Simulation summary

epsilon-Fe, uniaxial [1-100] strain of +1% by hybrid DFT (HSE06) => calculated band gap 0.0 eV; vs lab value: unstrained Fe (Im-3m): band gap = 0 eV (a metal, no gap)
CrPt4Ag3 in I4/mmm, #139 by DFT (PBEsol) => density of states within about 0.2 eV of the Fermi level 0.640 states/eV per atom, spin polarisation near the Fermi level 19.99 %, largest spin moment on one atom 2.696 μB
B8 MgTe, biaxially strained by +3% in the (0001) plane by TPSS => mean electron effective mass 0.29 m_e
SrPbSSe in R3m, #160 by SCAN+rVV10 => volume 28 Å³/atom
L12 AuCu3 in Pm-3m, +3.6% shear strain between [001] and [110] by EAM (force field) => energy relative to the unstrained cell 4.125 meV/atom, shear stress 2.831 GPa
HfRh4In2Si in P4/mmm, #123, biaxially strained by -2% in the (001) plane by HSEsol (remark: doubtful) => energy relative to the unstrained cell 12.19 meV/atom
Pd7Al in I4/mmm, #139 by HSE12 => density of states within about 0.2 eV of the Fermi level 0.576 states/eV per atom
ordered In0.8Ga0.2As in I-4, #82, same cell size and shape as In4GaP5 by DFT (r2SCAN) => elastic constant C33 121.2 GPa, elastic constant C44 43.90 GPa, Poisson's ratio (Hill average) 0.349, longitudinal speed of sound in a polycrystal 4.735 km/s, transverse speed of sound in a polycrystal 2.278 km/s, elastic Debye temperature 262.3 K
Sr2CaBN3 in P4/mmm, #123 by DFT (r2SCAN) => mean electron effective mass 0.33 m_e
C7H6N4Te in P-1, #2 by DFT-LDA (remark: doubtful: it includes the strain energy of another functional's geometry) => formation energy 0.1 eV/atom
Ni2SSe2 in R-3m, #166, under 6 GPa pressure by rev-vdW-DF2 => volume 15 Å³/atom
TiNiAl3 in P3m1, #156 by DFT (PBEsol) => calculated band gap 0.0 eV